Simulation summary

MoTe2, 2D form by DFT-LDA -> in-plane ⟨Y_2D⟩ 92.38 N/m